Computed values

Calculations on BiPd8Sn2 in C2/m, #12 (-1.6% uniaxial strain along [100]) with DFT (PBEsol) yield a volume per atom of 16.5 Å³/atom. Calculations on Co2Pt3Ni2 in I4mm (+2.4% uniaxial strain along [110], other dimensions held) with HSE06 hybrid DFT (remark: doubtful: the cell isn't fully relaxed) yield a calculated E_gap of 0.00 eV. Calculations on MoTe8VW2 in P3m1, #156 with r2SCANh yield a magnetization M of 0.08 μB per atom. Calculations on ordered Sn1.5Ge0.5Pb5 in R3m, #160 with PET-MAD-S 1.6 (machine-learned potential) yield a ΔEf of 0.17 eV atom⁻¹. With HSE12s, we obtain for silver dicyanamide in Pnma, #62 (+1.2% biaxial strain in the (100) plane) a calculated E_gap of 4.97 eV. Calculations on ScHI2 in R3m (+1.5% shear strain between [1-100] and [0001]) with rVV10 (remark: doubtful: the result may have an error that comes from the set-up or the analysis) yield an effective mass of electrons of 1.04 m_e. With r2SCAN meta-GGA, we obtain for Ag4AlMg5 in P4/mmm, #123 a density of states N(E) averaged over approximately EF ± 0.2 eV of 0.280 states/eV per atom. Calculations on CuBi3O6 in P2/m with r2SCAN meta-GGA (remark: doubtful) yield a harmonic mean of the directional hole effective masses of 2.221 m_e. Calculations on TaPt2Pd in Pmmn (+0.8% biaxial strain in the (001) plane) with DFT (PBEsol) yield a volume per atom of 15.3 Å³/atom. Calculations on ordered SrTa0.5Nb0.5NO2 in P4cc, #103 (at 2.5 GPa) with DFT (PBEsol) yield an effective mass of electrons of 0.52 m_e. With HSE06+BSE, we obtain for BrFPb in Cmcm, #63 (started as P21/m) an electron–hole binding energy of the lowest direct excitonic state of 0.651 eV, an excitation energy of the lowest-lying bright excitonic state of 3.128 eV and a n at 589 nm including e–h interaction of 2.570. Calculations on TaW2N3 in R32 with r2SCAN meta-GGA yield a B0 of 386 GPa.